Simulation summary

r2SCAN meta-GGA predicts that trigonal Fe$_6$C in No. 164 has a ΔE$_f$ of 0.2 eV atom⁻¹.

r²SCAN+rVV10 gives tetragonal xenon dibromide (XeBr$_2$) in No. 83 a ΔE$_f$ of 0.0 eV atom⁻¹.

r2SCAN meta-GGA gives ZrSnGe2 in P63/mmc a ΔE$_f$ of -0.2 eV atom⁻¹.

r²SCAN+rVV10 gives NaPb2BiTeSe3 in Pmmm a ΔE$_f$ of -0.6 eV atom⁻¹.

r²SCAN+rVV10 gives SnS3 in P-421m a ΔE$_f$ of -0.1 eV atom⁻¹.

r²SCAN+rVV10 predicts that SnWSe5 in P1 has a ΔE$_f$ of -0.4 eV atom⁻¹.

r2SCAN meta-GGA gives Mg3Co2Ru in P-3m1 a ΔE$_f$ of 0.2 eV atom⁻¹.

r2SCAN meta-GGA predicts that NiCuSi2 in P-3m1 has a ΔE$_f$ of -0.1 eV atom⁻¹.

r2SCAN meta-GGA gives monoclinic Fe$_6$CoRu$_2$Rh$_2$Ga in No. 10 a ΔE$_f$ of -0.2 eV atom⁻¹.

r2SCAN meta-GGA predicts that rhombohedral Be$_3$WO$_6$ in No. 146 has a ΔE$_f$ of -2.5 eV atom⁻¹.

r²SCAN+rVV10 gives orthorhombic BaZrSeS$_2$ in No. 62 a ΔE$_f$ of -2.1 eV atom⁻¹.

r2SCAN meta-GGA predicts that cubic Mn$_3$AlC in No. 221 has a ΔE$_f$ of -0.2 eV atom⁻¹.

r²SCAN+U predicts that Cr2VO5 in P21/c has a ΔE$_f$ of -2.4 eV atom⁻¹.

r²SCAN+rVV10 predicts that tetragonal CuMgHgAlSe$_4$ in No. 82 has a ΔE$_f$ of -0.8 eV atom⁻¹.

r²SCAN+rVV10 gives Cr2WSe5 in P312 a ΔE$_f$ of -0.7 eV atom⁻¹.

r2SCAN meta-GGA predicts that cubic calcium gallate (CaGa$_2$O$_4$) in No. 227 has a ΔE$_f$ of -2.4 eV atom⁻¹.

r²SCAN+rVV10 predicts that triclinic PNTe in No. 2 has a ΔE$_f$ of -0.1 eV atom⁻¹.

In the lab, InP (F-43m) shows a formation enthalpy of -88.7 kJ/mol (298 K). r²SCAN+rVV10 predicts that indium phosphide (InP) has a ΔE$_f$ of -0.4 eV atom⁻¹.

r2SCAN meta-GGA gives orthorhombic K$_3$Ga$_3$As$_4$ in No. 52 (spin-unpolarized) a ΔE$_f$ of -0.5 eV atom⁻¹.

r2SCAN meta-GGA predicts that AlHfBO5 in P21/c has a ΔE$_f$ of -3.2 eV atom⁻¹.

r²SCAN+rVV10 gives tetragonal Co$_2$FeRuS$_5$ in No. 82 a ΔE$_f$ of -0.5 eV atom⁻¹.

r²SCAN+rVV10 gives Cu3SnO4 in Pnnm a ΔE$_f$ of -1.1 eV atom⁻¹.

r2SCAN meta-GGA gives BeZrSiO5 in P21/c a ΔE$_f$ of -3.2 eV atom⁻¹.

r2SCAN meta-GGA predicts that MnCo3 in P63/mmc has a ΔE$_f$ of 0.1 eV atom⁻¹.